At the r2SCAN level, TiNb5Sn2 (P-4m2) shows a Sn 5p electron count per atom (filled states) of 2.9 and a normalized first moment of the occupied Sn 5p projected density of states about EF of -3.16 eV.
At the r2SCAN level, Sr2MgMoO6 (I4/m) shows a Mo 4d electron count per atom (filled states) of 3.3, an occupied Mo 4d band center relative to the valence band maximum of -4.21 eV, an O 2p electron count per atom (filled states) of 5.1 and an occupied O 2p band center relative to the valence band maximum of -2.02 eV.
At the r2SCAN level, TmRhGe (Pnma) shows a Tm 5d electron count per atom (filled states) of 2.1, a normalized first moment of the occupied Tm 5d projected density of states about EF of -2.72 eV, a Rh 4d electron count per atom (filled states) of 8.3, a normalized first moment of the occupied Rh 4d projected density of states about EF of -2.79 eV, a Ge 4s electron count per atom (filled states) of 1.3 and a normalized first moment of the occupied Ge 4s projected density of states about EF of -9.32 eV.
According to r2SCAN, SrLaNi4Si2 (P-6m2) has a Si 3p electron count per atom (filled states) of 3.3 and a normalized first moment of the occupied Si 3p projected density of states about EF of -3.46 eV.
According to r2SCAN, Mg3HgS4 (P-43m) has a Hg 5d electron count per atom (filled states) of 10, an occupied Hg 5d band center relative to the valence band maximum of -5.59 eV, a S 3p electron count per atom (filled states) of 5.4 and an occupied S 3p band center relative to the valence band maximum of -1.58 eV.
According to r2SCAN+U, La2MnO6 (C2/c) has an O 2p electron count per atom (filled states) of 4.7 and an occupied O 2p band center relative to the valence band maximum of -2.60 eV.
At the r2SCAN+rVV10 level, Ba3Sn2S7 (P21/c) shows a Ba 5p electron count per atom (filled states) of 6.0, an occupied Ba 5p band center relative to the valence band maximum of -11.84 eV, a Sn 5s electron count per atom (filled states) of 1.2, an occupied Sn 5s band center relative to the valence band maximum of -8.08 eV, a Sn 5p electron count per atom (filled states) of 2.0 and a S 3p electron count per atom (filled states) of 5.0.
According to r2SCAN+rVV10, Rb3LaCl6 (R-3) has a Rb 4p electron count per atom (filled states) of 6.0, an occupied Rb 4p band center relative to the valence band maximum of -8.14 eV, a La 5d electron count per atom (filled states) of 1.6, a La 4f electron count per atom (filled states) of 0.2, an occupied La 4f band center relative to the valence band maximum of -0.32 eV and a Cl 3p electron count per atom (filled states) of 5.6.
At the r2SCAN level, Sr2PtTiO6 (P21/c) shows a Pt 5d electron count per atom (filled states) of 7.5, an occupied Pt 5d band center relative to the valence band maximum of -4.18 eV, a Ti 3d electron count per atom (filled states) of 2.1, an occupied Ti 3d band center relative to the valence band maximum of -4.08 eV, an O 2p electron count per atom (filled states) of 5.1 and an occupied O 2p band center relative to the valence band maximum of -3.18 eV.
At the r2SCAN level, PdAgAl2 (Fm-3m) shows a Pd 4d electron count per atom (filled states) of 9.4, a normalized first moment of the occupied Pd 4d projected density of states about EF of -4.16 eV, an Ag 4d electron count per atom (filled states) of 9.7, a normalized first moment of the occupied Ag 4d projected density of states about EF of -6.50 eV, an Al 3p electron count per atom (filled states) of 2.4 and a normalized first moment of the occupied Al 3p projected density of states about EF of -4.39 eV.
At the r2SCAN level, AuVSe2 (P63/mmc) shows an Au 5d electron count per atom (filled states) of 9.6, an occupied Au 5d band center relative to the valence band maximum of -3.59 eV, a V 3d electron count per atom (filled states) of 3.8, an occupied V 3d band center relative to the valence band maximum of -1.91 eV, a Se 4p electron count per atom (filled states) of 4.5 and an occupied Se 4p band center relative to the valence band maximum of -3.76 eV.
According to r2SCAN+U+rVV10, (NH4)2CrCl5·H2O (Pnma) has an O 2p electron count per atom (filled states) of 5.0, an occupied O 2p band center relative to the valence band maximum of -5.32 eV, a Cl 3p electron count per atom (filled states) of 5.6 and an occupied Cl 3p band center relative to the valence band maximum of -1.54 eV.
According to r2SCAN, UFe2P2 (I4/mmm) has a U 6d electron count per atom (filled states) of 3.0, a U 5f electron count per atom (filled states) of 3.0, a normalized first moment of the occupied U 5f projected density of states about EF of -1.04 eV, a Fe 3d electron count per atom (filled states) of 6.9, a normalized first moment of the occupied Fe 3d projected density of states about EF of -2.34 eV and a P 3p electron count per atom (filled states) of 3.5.
At the r2SCAN level, Ba2MnZn2As2O2 (I4/mmm) shows a Ba 5p electron count per atom (filled states) of 5.9, a normalized first moment of the occupied Ba 5p projected density of states about EF of -13.93 eV, a Mn 3d electron count per atom (filled states) of 5.2, a normalized first moment of the occupied Mn 3d projected density of states about EF of -4.06 eV, a Zn 3d electron count per atom (filled states) of 10 and a normalized first moment of the occupied Zn 3d projected density of states about EF of -8.43 eV.
According to r2SCAN, Sc3ZrTi2N6 (C2/m) has a N 2p electron count per atom (filled states) of 4.2 and a normalized first moment of the occupied N 2p projected density of states about EF of -4.68 eV.
At the r2SCAN+rVV10 level, C22H24CuN6O10 (P-1) shows a N 2p electron count per atom (filled states) of 3.5, an occupied N 2p band center relative to the valence band maximum of -6.17 eV, a H 1s electron count per atom (filled states) of 0.6, an occupied H 1s band center relative to the valence band maximum of -6.78 eV, a Cu 3d electron count per atom (filled states) of 9.2 and an occupied Cu 3d band center relative to the valence band maximum of -1.99 eV.
At the r2SCAN level, EuPdSbO6 (P-31c) shows a Sb 5s electron count per atom (filled states) of 0.7, an occupied Sb 5s band center relative to the valence band maximum of -7.87 eV, a Sb 5p electron count per atom (filled states) of 1.0, an occupied Sb 5p band center relative to the valence band maximum of -4.78 eV, an O 2p electron count per atom (filled states) of 4.9 and an occupied O 2p band center relative to the valence band maximum of -2.75 eV.
According to r2SCAN+rVV10, C7H9FO2 (C2/c) has a C 2p electron count per atom (filled states) of 2.7, an occupied C 2p band center relative to the valence band maximum of -4.96 eV, a H 1s electron count per atom (filled states) of 0.7, an occupied H 1s band center relative to the valence band maximum of -5.30 eV, an O 2p electron count per atom (filled states) of 4.4 and an occupied O 2p band center relative to the valence band maximum of -3.69 eV.
At the r2SCAN level, Ra4AmO5 (I4) shows an Am 6d electron count per atom (filled states) of 1.1, a normalized first moment of the occupied Am 6d projected density of states about EF of -4.05 eV, an Am 5f electron count per atom (filled states) of 6.7, a normalized first moment of the occupied Am 5f projected density of states about EF of -0.30 eV, an O 2p electron count per atom (filled states) of 5.1 and a normalized first moment of the occupied O 2p projected density of states about EF of -3.85 eV.
According to r2SCAN, Bi3TaO7 (C2221) has an O 2p electron count per atom (filled states) of 5.0 and an occupied O 2p band center relative to the valence band maximum of -2.98 eV.
At the r2SCAN+U level, Ni3Sn2V(PO4)6 (R3) shows a V 3d electron count per atom (filled states) of 2.9, an occupied V 3d band center relative to the valence band maximum of -3.54 eV, a P 3p electron count per atom (filled states) of 1.1, an occupied P 3p band center relative to the valence band maximum of -5.74 eV, an O 2p electron count per atom (filled states) of 5.0 and an occupied O 2p band center relative to the valence band maximum of -3.66 eV.
According to r2SCAN, NaHg2O2Br (P6222) has a Hg 5d electron count per atom (filled states) of 9.7, an occupied Hg 5d band center relative to the valence band maximum of -5.55 eV, an O 2p electron count per atom (filled states) of 5.1, an occupied O 2p band center relative to the valence band maximum of -2.25 eV, a Br 4p electron count per atom (filled states) of 5.7 and an occupied Br 4p band center relative to the valence band maximum of -1.08 eV.
According to r2SCAN, La4Rh7Ga6 (Im-3m) has a La 5d electron count per atom (filled states) of 2.1, a normalized first moment of the occupied La 5d projected density of states about EF of -2.79 eV, a La 4f electron count per atom (filled states) of 0.2, a normalized first moment of the occupied La 4f projected density of states about EF of -1.77 eV, a Rh 4d electron count per atom (filled states) of 8.3 and a normalized first moment of the occupied Rh 4d projected density of states about EF of -2.25 eV.
At the r2SCAN level, Ag9Al2Sn (P4/mmm) shows an Ag 4d electron count per atom (filled states) of 9.8, a normalized first moment of the occupied Ag 4d projected density of states about EF of -5.21 eV, an Al 3p electron count per atom (filled states) of 2.6, a normalized first moment of the occupied Al 3p projected density of states about EF of -3.50 eV, a Sn 5s electron count per atom (filled states) of 1.7 and a normalized first moment of the occupied Sn 5s projected density of states about EF of -7.46 eV.
According to r2SCAN, lanthanum aluminum oxide (LaAlO3) (P21/c) has a La 5d electron count per atom (filled states) of 1.1, an occupied La 5d band center relative to the valence band maximum of -1.92 eV, a La 4f electron count per atom (filled states) of 0.2, an occupied La 4f band center relative to the valence band maximum of -1.03 eV, an Al 3p electron count per atom (filled states) of 0.7 and an occupied Al 3p band center relative to the valence band maximum of -2.51 eV.
At the r2SCAN level, LaZnInS3 (Pnma) shows a La 5d electron count per atom (filled states) of 1.7, a La 4f electron count per atom (filled states) of 0.2, an occupied La 4f band center relative to the valence band maximum of -2.03 eV, a Zn 3d electron count per atom (filled states) of 10, an occupied Zn 3d band center relative to the valence band maximum of -7.09 eV and an In 5s electron count per atom (filled states) of 1.9.
According to r2SCAN, La3ScO6 (Cmc21) has an O 2p electron count per atom (filled states) of 4.8 and an occupied O 2p band center relative to the valence band maximum of -1.22 eV.
At the r2SCAN+U level, AlW2MoO8 (P2/c) shows an Al 3p electron count per atom (filled states) of 0.6, an occupied Al 3p band center relative to the valence band maximum of -6.03 eV, a W 5d electron count per atom (filled states) of 3.2, an occupied W 5d band center relative to the valence band maximum of -4.90 eV, a Mo 4d electron count per atom (filled states) of 4.0 and an occupied Mo 4d band center relative to the valence band maximum of -2.90 eV.
At the r2SCAN level, LaPt3Al2 (P6/mmm) shows a La 5d electron count per atom (filled states) of 2.1, a normalized first moment of the occupied La 5d projected density of states about EF of -3.14 eV, a La 4f electron count per atom (filled states) of 0.2, a normalized first moment of the occupied La 4f projected density of states about EF of -2.39 eV, a Pt 5d electron count per atom (filled states) of 9.0 and a normalized first moment of the occupied Pt 5d projected density of states about EF of -4.07 eV.
At the r2SCAN+U level, Sr4CaFe5O15 (P4/m) shows a Fe 3d electron count per atom (filled states) of 5.6, a normalized first moment of the occupied Fe 3d projected density of states about EF of -6.12 eV, an O 2p electron count per atom (filled states) of 5.1 and a normalized first moment of the occupied O 2p projected density of states about EF of -2.71 eV.
At the r2SCAN+rVV10 level, SrBi2Cu2O4Te2 (I4/mmm) shows a Bi 6s electron count per atom (filled states) of 1.6, a normalized first moment of the occupied Bi 6s projected density of states about EF of -8.43 eV, a Bi 6p electron count per atom (filled states) of 1.6, a normalized first moment of the occupied Bi 6p projected density of states about EF of -3.26 eV, a Cu 3d electron count per atom (filled states) of 9.7 and a normalized first moment of the occupied Cu 3d projected density of states about EF of -2.78 eV.
According to r2SCAN, YbNi2 (Fd-3m) has an Yb 5d electron count per atom (filled states) of 2.2, a normalized first moment of the occupied Yb 5d projected density of states about EF of -2.75 eV, an Yb 4f electron count per atom (filled states) of 13.7, a normalized first moment of the occupied Yb 4f projected density of states about EF of -0.38 eV, a Ni 3d electron count per atom (filled states) of 8.8 and a normalized first moment of the occupied Ni 3d projected density of states about EF of -1.81 eV.